Task: estimate the PBEsol result for AgYPd2 in P4/mmm.
Answer: frequency of the lowest Γ-point optical mode (negative values denote imaginary frequencies) 112.4 cm⁻¹

Q: What does r2SCAN give for CaRuCuSi2 in I-4m2?
A: The ρ is 5.316 g/cm³, the mean nearest-neighbour distance is 2.524 angstrom, the a-axis length is 4.011 angstrom, the cell parameter along the c axis is 10.13 angstrom and the average distance from the Ru site to its 4 nearest neighbors is 2.380 angstrom.

Q: What does r²SCAN+rVV10 give for CaLa2Ni2 in Cmmm, No. 65?
A: The average DOS within approximately ±0.2 eV of the Fermi level is 0.842 states/eV per atom.

Task: estimate the PBEsol result for Hg4S2SeTe in P3m1 (remark: metallic, and in good metals electrons carry most of the heat; the lattice part leaves out scattering by electrons, so may be too high).
Answer: frequency of the lowest Γ-point optical mode (negative values denote imaginary frequencies) 16.67 cm⁻¹, Tr(κL)/3 at 300 K 0.534 W/(m K), phonon thermal conductivity κph in the plane normal to c at 300 K 0.552 W/(m K), κph ∥ c at 300 K 0.498 W/(m K) and isotropic average of the lattice thermal conductivity tensor at 300 K in the absence of isotopic disorder 0.535 W/(m K)

Q: What does r2SCAN give for Li3NbS3Te in R3m, No. 160?
A: The a-axis length is 9.027 angstrom, the cell parameter along the c axis is 10.04 angstrom, the ρ is 2.372 g/cm³, the mean nearest-neighbour distance is 2.390 angstrom, the shortest Te nearest-neighbour distance is 2.618 angstrom and the first-shell Te bond distance (max.) is 2.909 angstrom.

Q: What does MACE-MPA-0 (machine-learned potential) give for LaSiSn2Zn in I4mm, No. 107?
A: The ΔEf is -0.25 eV atom⁻¹.

Q: What does SevenNet-0 (machine-learned potential) give for Rh2TaZr in P4/mmm, No. 123 (remark: doubtful: it relaxed to a cell whose proportions differ from the given one's by over 8%)?
A: The ΔEf is -0.61 eV atom⁻¹.

Q: What does rVV10 give for MgTe4Y2 in R-3m, No. 166 (remark: without LO-TO splitting)?
A: The highest-frequency Γ mode without LO–TO splitting is 225 cm⁻¹.

Task: estimate the mBEEF result for CGa2NSc4 in P-3m1, No. 164.
Answer: average DOS within approximately ±0.2 eV of the Fermi level 0.372 states/eV per atom

Task: estimate the r2SCAN result for F6HgRb2 in Fm-3m, No. 225 (remark: doubtful: a missing or small moment may come from starting with too little spin, or none).
Answer: average DOS within approximately ±0.2 eV of the Fermi level 0.982 states/eV per atom

Task: estimate the LDA result for MgGe4O9 in C2 (remark: doubtful: it includes the strain energy of another functional's geometry).
Answer: ΔEf -2.03 eV atom⁻¹

Task: estimate the OFR2 result for GaSbSn in P-3m1, No. 164 (uniaxially strained by -1.5% along [1-100]).
Answer: average DOS within approximately ±0.2 eV of the Fermi level 0.026 states/eV per atom, E(ε) − E(0) 1.446 meV/atom and longitudinal stress in uniaxial tension (+) or compression (−) -1.014 GPa

Task: estimate the r2SCAN result for Al3Ni in C2/m, No. 12 (uniaxially strained by +2% along [100], zero transverse strain) (remark: without LO-TO splitting).
Answer: highest-frequency Γ mode without LO–TO splitting 401 cm⁻¹

Task: estimate the HSE06 result for eta-AuSn4 in Ccce (+3% uniaxial strain along [100], other dimensions held).
Answer: average DOS within approximately ±0.2 eV of the Fermi level 0.415 states/eV per atom and longitudinal stress in uniaxial tension (+) or compression (−) 2.698 GPa

Task: estimate the HSE06 result for Cu2Ni in I4/mmm, No. 139.
Answer: average DOS within approximately ±0.2 eV of the Fermi level 0.392 states/eV per atom and mean magnitude of the group velocity on the Fermi surface 7.511 10⁵ m/s

Task: estimate the PET-OMat-S (machine-learned potential) result for AuBaSn in Imm2, No. 44.
Answer: Hill shear modulus 22.32 GPa, Hill-averaged Young's modulus 56.73 GPa, Poisson's ratio (Hill) 0.271, aggregate compressional wave velocity VP 2.922 km/s, transverse acoustic velocity vT in polycrystalline form 1.639 km/s and elastic Debye temperature θD 174.4 K

Q: What does SevenNet-0 (machine-learned potential) give for MnPt5 in Cmmm?
A: The ΔEf is -0.16 eV atom⁻¹.

Task: estimate the PBEsol result for Al2N4SnZn in Pm, No. 6.
Answer: hole effective mass (harmonic mean over directions) 0.494 mₑ, Hill shear modulus 86.16 GPa, Hill-averaged Young's modulus 221.4 GPa, Poisson's ratio (Hill) 0.285 and aggregate compressional wave velocity VP 7.472 km/s

Task: estimate the r2SCAN result for NaH3N3C3O3Cl in R3m, No. 160 (biaxial ε∥ = -2.25%, (0001) plane) (remark: without LO-TO splitting).
Answer: highest-frequency Γ mode without LO–TO splitting 3273 cm⁻¹

Q: What does SevenNet-0 (machine-learned potential) give for Al3Ca3Cd2Zn in P-62m, No. 189 (remark: doubtful: it relaxed to a cell whose proportions differ from the given one's by over 8%)?
A: The bulk modulus B is 44 GPa.

Q: What does HSE06 give for Ga4Ti2Zr in I4/mmm, No. 139 (remark: doubtful: it includes the strain energy of another functional's geometry)?
A: The ΔEf is -0.59 eV atom⁻¹.

Q: What does SevenNet-l3i5 (machine-learned potential) give for Br6CsW in R-3m, No. 166 (biaxial ε∥ = +1.5%, (0001) plane)?
A: The frequency of the lowest Γ-point optical mode (negative values denote imaginary frequencies) is 17.41 cm⁻¹.

Task: estimate the WC result for CaCd2Al2Se6 in P1.
Answer: mean atomic volume 28.0 Å3/atom

Q: What does r2SCAN give for CdSe in P42/mnm (remark: without LO-TO splitting)?
A: The highest-frequency Γ mode without LO–TO splitting is 192 cm⁻¹.